Calculated properties

r2SCAN predicts that ZrVAl6 (P4/mmm) has a plasma frequency of 2.76 eV, a √⟨v_F²⟩ of 4.28 ×10⁵ m/s, a ρ_0λ product of 29.3 ×10⁻¹⁶ Ω m², a lowest free-carrier plasma energy of 2.25 eV, a maximum plasma frequency of 2.99 eV and a product of resistivity and electron mean free path along the most favourable axis of 25.8 ×10⁻¹⁶ Ω m².

r2SCAN predicts that Ag2ZnAl2 (C2/c) has a plasma frequency of 6.77 eV, a √⟨v_F²⟩ of 11.2 ×10⁵ m/s, a ρ_0λ product of 12.6 ×10⁻¹⁶ Ω m², a lowest free-carrier plasma energy of 5.60 eV, a maximum plasma frequency of 8.52 eV and a product of resistivity and electron mean free path along the most favourable axis of 8.38 ×10⁻¹⁶ Ω m².

r2SCAN predicts that Cu8In3Sn (P3m1) has a plasma frequency of 6.10 eV, a √⟨v_F²⟩ of 10.3 ×10⁵ m/s, a ρ_0λ product of 14.3 ×10⁻¹⁶ Ω m², a lowest free-carrier plasma energy of 5.54 eV, a maximum plasma frequency of 7.09 eV and a product of resistivity and electron mean free path along the most favourable axis of 11.3 ×10⁻¹⁶ Ω m².

r2SCAN gives Au4In2SnSb (Fmmm) a plasma frequency of 8.06 eV, a √⟨v_F²⟩ of 12.3 ×10⁵ m/s, a ρ_0λ product of 9.88 ×10⁻¹⁶ Ω m², a lowest free-carrier plasma energy of 7.89 eV, a maximum plasma frequency of 8.27 eV and a product of resistivity and electron mean free path along the most favourable axis of 9.08 ×10⁻¹⁶ Ω m².

r²SCAN+rVV10 gives CuRhTe4 (P2/m) a plasma frequency of 2.77 eV, a √⟨v_F²⟩ of 4.66 ×10⁵ m/s, a ρ_0λ product of 31.5 ×10⁻¹⁶ Ω m², a lowest free-carrier plasma energy of 1.83 eV, a maximum plasma frequency of 3.25 eV and a product of resistivity and electron mean free path along the most favourable axis of 25.0 ×10⁻¹⁶ Ω m².

r2SCAN gives SrY2Sn9 (P4/mmm) a plasma frequency of 6.28 eV, a √⟨v_F²⟩ of 9.12 ×10⁵ m/s, a ρ_0λ product of 12.1 ×10⁻¹⁶ Ω m², a lowest free-carrier plasma energy of 6.27 eV, a maximum plasma frequency of 6.29 eV and a product of resistivity and electron mean free path along the most favourable axis of 11.9 ×10⁻¹⁶ Ω m².

r2SCAN gives CaCoZnGa2 (P4/mmm) a plasma frequency of 3.50 eV, a √⟨v_F²⟩ of 5.85 ×10⁵ m/s, a ρ_0λ product of 25.1 ×10⁻¹⁶ Ω m², a lowest free-carrier plasma energy of 3.20 eV, a maximum plasma frequency of 3.64 eV and a product of resistivity and electron mean free path along the most favourable axis of 23.5 ×10⁻¹⁶ Ω m².

r2SCAN predicts that FeSi-type ZrSb has a plasma frequency of 3.74 eV, a √⟨v_F²⟩ of 5.23 ×10⁵ m/s and a ρ_0λ product of 19.4 ×10⁻¹⁶ Ω m².

r2SCAN gives LaRu3Ga2 (P6/mmm) a plasma frequency of 5.30 eV, a √⟨v_F²⟩ of 5.22 ×10⁵ m/s, a ρ_0λ product of 10.1 ×10⁻¹⁶ Ω m², a lowest free-carrier plasma energy of 4.36 eV, a maximum plasma frequency of 6.80 eV and a product of resistivity and electron mean free path along the most favourable axis of 7.05 ×10⁻¹⁶ Ω m².

r2SCAN predicts that La2Pd4InSn (P-3m1) has a plasma frequency of 4.39 eV, a √⟨v_F²⟩ of 5.44 ×10⁵ m/s, a ρ_0λ product of 15.4 ×10⁻¹⁶ Ω m², a lowest free-carrier plasma energy of 2.58 eV, a maximum plasma frequency of 5.05 eV and a product of resistivity and electron mean free path along the most favourable axis of 12.1 ×10⁻¹⁶ Ω m².

r2SCAN predicts that Y2MnInC (P4/mmm) has a plasma frequency of 3.21 eV, a √⟨v_F²⟩ of 4.66 ×10⁵ m/s, a ρ_0λ product of 23.6 ×10⁻¹⁶ Ω m², a lowest free-carrier plasma energy of 2.86 eV, a maximum plasma frequency of 3.36 eV and a product of resistivity and electron mean free path along the most favourable axis of 22.4 ×10⁻¹⁶ Ω m².

r2SCAN predicts that CaPt5B2 (Immm) has a plasma frequency of 4.71 eV, a √⟨v_F²⟩ of 6.39 ×10⁵ m/s, a ρ_0λ product of 16.0 ×10⁻¹⁶ Ω m², a lowest free-carrier plasma energy of 4.05 eV, a maximum plasma frequency of 5.33 eV and a product of resistivity and electron mean free path along the most favourable axis of 13.6 ×10⁻¹⁶ Ω m².

r2SCAN predicts that Mn3Pd2Au (P4/mmm) has a plasma frequency of 4.06 eV, a √⟨v_F²⟩ of 6.32 ×10⁵ m/s, a ρ_0λ product of 19.9 ×10⁻¹⁶ Ω m², a lowest free-carrier plasma energy of 2.00 eV, a maximum plasma frequency of 4.76 eV and a product of resistivity and electron mean free path along the most favourable axis of 14.5 ×10⁻¹⁶ Ω m².

r2SCAN predicts that YTa2Al4 (I4/mmm) has a plasma frequency of 3.92 eV, a √⟨v_F²⟩ of 5.35 ×10⁵ m/s, a ρ_0λ product of 17.8 ×10⁻¹⁶ Ω m², a lowest free-carrier plasma energy of 3.70 eV, a maximum plasma frequency of 4.31 eV and a product of resistivity and electron mean free path along the most favourable axis of 15.1 ×10⁻¹⁶ Ω m².

r2SCAN gives YScAg6 (C2/m) a plasma frequency of 4.64 eV, a √⟨v_F²⟩ of 5.86 ×10⁵ m/s, a ρ_0λ product of 14.4 ×10⁻¹⁶ Ω m², a lowest free-carrier plasma energy of 3.64 eV, a maximum plasma frequency of 5.14 eV and a product of resistivity and electron mean free path along the most favourable axis of 12.0 ×10⁻¹⁶ Ω m².

r2SCAN predicts that Ag3ZnGa6 (P-3m1) has a plasma frequency of 7.23 eV, a √⟨v_F²⟩ of 10.8 ×10⁵ m/s, a ρ_0λ product of 10.9 ×10⁻¹⁶ Ω m², a lowest free-carrier plasma energy of 5.66 eV, a maximum plasma frequency of 7.90 eV and a product of resistivity and electron mean free path along the most favourable axis of 9.43 ×10⁻¹⁶ Ω m².

r²SCAN+rVV10 predicts that TaSe3 (P21/m) has a plasma frequency of 1.07 eV, a √⟨v_F²⟩ of 2.42 ×10⁵ m/s, a ρ_0λ product of 116 ×10⁻¹⁶ Ω m², a lowest free-carrier plasma energy of 0.65 eV, a maximum plasma frequency of 1.56 eV and a product of resistivity and electron mean free path along the most favourable axis of 63.6 ×10⁻¹⁶ Ω m².

r2SCAN predicts that Na2LiMnAs2 (Ibam) has a plasma frequency of 1.85 eV, a √⟨v_F²⟩ of 3.48 ×10⁵ m/s, a ρ_0λ product of 54.6 ×10⁻¹⁶ Ω m², a lowest free-carrier plasma energy of 1.47 eV, a maximum plasma frequency of 2.13 eV and a product of resistivity and electron mean free path along the most favourable axis of 42.2 ×10⁻¹⁶ Ω m².

r2SCAN gives Ba3YSn2O9 (P-3m1) a plasma frequency of 1.34 eV, a √⟨v_F²⟩ of 1.67 ×10⁵ m/s, a ρ_0λ product of 48.9 ×10⁻¹⁶ Ω m², a lowest free-carrier plasma energy of 1.32 eV, a maximum plasma frequency of 1.35 eV and a product of resistivity and electron mean free path along the most favourable axis of 48.5 ×10⁻¹⁶ Ω m².

r2SCAN gives Ti5WSn2 (I4/mmm) a plasma frequency of 3.06 eV, a √⟨v_F²⟩ of 2.77 ×10⁵ m/s, a ρ_0λ product of 15.8 ×10⁻¹⁶ Ω m², a lowest free-carrier plasma energy of 3.05 eV, a maximum plasma frequency of 3.06 eV and a product of resistivity and electron mean free path along the most favourable axis of 14.0 ×10⁻¹⁶ Ω m².

r2SCAN gives ScHfNi2Sn2 (P3m1) a plasma frequency of 2.54 eV, a √⟨v_F²⟩ of 2.65 ×10⁵ m/s, a ρ_0λ product of 22.4 ×10⁻¹⁶ Ω m², a lowest free-carrier plasma energy of 2.32 eV, a maximum plasma frequency of 2.64 eV and a product of resistivity and electron mean free path along the most favourable axis of 20.9 ×10⁻¹⁶ Ω m².

r2SCAN predicts that BaZn5 (P6/mmm) has a plasma frequency of 5.39 eV, a √⟨v_F²⟩ of 7.31 ×10⁵ m/s, a ρ_0λ product of 13.2 ×10⁻¹⁶ Ω m², a lowest free-carrier plasma energy of 4.98 eV, a maximum plasma frequency of 6.13 eV and a product of resistivity and electron mean free path along the most favourable axis of 10.7 ×10⁻¹⁶ Ω m².

r2SCAN predicts that Sc2Mg3Zr2 (Cmmm) has a plasma frequency of 3.08 eV, a √⟨v_F²⟩ of 3.44 ×10⁵ m/s, a ρ_0λ product of 20.8 ×10⁻¹⁶ Ω m², a lowest free-carrier plasma energy of 2.27 eV, a maximum plasma frequency of 3.60 eV and a product of resistivity and electron mean free path along the most favourable axis of 16.3 ×10⁻¹⁶ Ω m².

r2SCAN gives Zr13Pt2 (P-1) a plasma frequency of 2.22 eV, a √⟨v_F²⟩ of 2.05 ×10⁵ m/s, a ρ_0λ product of 22.2 ×10⁻¹⁶ Ω m², a lowest free-carrier plasma energy of 2.04 eV, a maximum plasma frequency of 2.41 eV and a product of resistivity and electron mean free path along the most favourable axis of 19.0 ×10⁻¹⁶ Ω m².

r2SCAN gives W4Mo3Cr (P4/mmm) a plasma frequency of 5.96 eV, a √⟨v_F²⟩ of 6.14 ×10⁵ m/s, a ρ_0λ product of 9.27 ×10⁻¹⁶ Ω m², a lowest free-carrier plasma energy of 5.53 eV, a maximum plasma frequency of 6.17 eV and a product of resistivity and electron mean free path along the most favourable axis of 8.79 ×10⁻¹⁶ Ω m².

r2SCAN gives RaAgF6 (R-3m) a plasma frequency of 1.32 eV, a √⟨v_F²⟩ of 1.39 ×10⁵ m/s, a ρ_0λ product of 41.3 ×10⁻¹⁶ Ω m², a lowest free-carrier plasma energy of 1.15 eV, a maximum plasma frequency of 1.61 eV and a product of resistivity and electron mean free path along the most favourable axis of 27.9 ×10⁻¹⁶ Ω m².

r2SCAN gives TiTaCrRh (F-43m) a plasma frequency of 2.93 eV, a √⟨v_F²⟩ of 4.15 ×10⁵ m/s and a ρ_0λ product of 26.0 ×10⁻¹⁶ Ω m².

r2SCAN gives Ti2NbV (F-43m) a plasma frequency of 3.82 eV, a √⟨v_F²⟩ of 3.52 ×10⁵ m/s, a ρ_0λ product of 12.5 ×10⁻¹⁶ Ω m² and a charge-current spin polarization P_j of 42 %.

r2SCAN predicts that Ag3Cl2F3 (Cm) has a plasma frequency of 1.66 eV, a √⟨v_F²⟩ of 2.28 ×10⁵ m/s, a ρ_0λ product of 47.6 ×10⁻¹⁶ Ω m², a lowest free-carrier plasma energy of 0.46 eV, a maximum plasma frequency of 2.78 eV and a product of resistivity and electron mean free path along the most favourable axis of 18.4 ×10⁻¹⁶ Ω m².

r2SCAN predicts that BaAg2Al2 (I4/mmm) has a plasma frequency of 5.14 eV, a √⟨v_F²⟩ of 6.68 ×10⁵ m/s, a ρ_0λ product of 13.4 ×10⁻¹⁶ Ω m², a lowest free-carrier plasma energy of 3.66 eV, a maximum plasma frequency of 5.73 eV and a product of resistivity and electron mean free path along the most favourable axis of 10.8 ×10⁻¹⁶ Ω m².

r2SCAN predicts that Ba2CaPd2 (Immm) has a plasma frequency of 2.89 eV, a √⟨v_F²⟩ of 4.33 ×10⁵ m/s, a ρ_0λ product of 27.0 ×10⁻¹⁶ Ω m², a lowest free-carrier plasma energy of 2.47 eV, a maximum plasma frequency of 3.34 eV and a product of resistivity and electron mean free path along the most favourable axis of 19.8 ×10⁻¹⁶ Ω m².

r2SCAN predicts that Ca8Cu2In (C2/m) has a plasma frequency of 2.30 eV, a √⟨v_F²⟩ of 3.28 ×10⁵ m/s, a ρ_0λ product of 32.4 ×10⁻¹⁶ Ω m², a lowest free-carrier plasma energy of 2.11 eV, a maximum plasma frequency of 2.43 eV and a product of resistivity and electron mean free path along the most favourable axis of 30.5 ×10⁻¹⁶ Ω m².